First-principles data

Compound, Symmetry, System, Functional, Remark, Threshold defect concentration (lowering the lattice thermal conductivity at 300 K by 10%) [cm⁻³], Threshold defect concentration (lowering the lattice thermal conductivity at 300 K by 50%) [cm⁻³]
wurtzite AlN, P63mc, "Bi on Al's site, neutral, averaged over directions", r²SCAN + T-matrix and Boltzmann transport, this method missed its lab check, 1.3e+18, 2.9e+19
zinc-blende GaAs, F-43m, "interstitial Si, charge +2, no free-carrier scattering", HSE06 (partly with r²SCAN force constants) + T-matrix and Boltzmann transport, "the same calculation in r2SCAN missed its lab check on dopants that give free carriers; the defect's scattering is probably a little low; from a small supercell, whose images affect the defect strongly", 1.2e+19, 2.6e+20
zinc-blende InP, F-43m, "Sb on P's site, neutral", r²SCAN + T-matrix and Boltzmann transport, this method missed its lab check, 2.2e+18, 6e+19
AlSb, F-43m, "Ge on Sb's site, charge -1, no free-carrier scattering", PBEsol (partly with r²SCAN force constants) + T-matrix and Boltzmann transport, the same calculation in r2SCAN missed its lab check on dopants that give free carriers; the defect's scattering is probably a little low, 3.9e+19, 6.3e+20